Ru diffusion along the Σ5 (001) twist grain boundary in fcc Rh; RPBE (remark: the same calculation in r2SCAN missed its lab check; may depend on the cell's width); diffusion barrier of the Ru interstitial or interstitialcy along [310] 0.51 eV; diffusion barrier of the Ru interstitial or interstitialcy along [-130] 0.51 eV